Calculated properties

When Pd3PtGeSi3 in Pm is calculated with DFT-LDA (remark: doubtful: it includes the strain energy of another functional's geometry), the energy of mixing from Pt4GeSi3 and Pd4GeSi3 in the Pm structure is -8.818 meV/atom.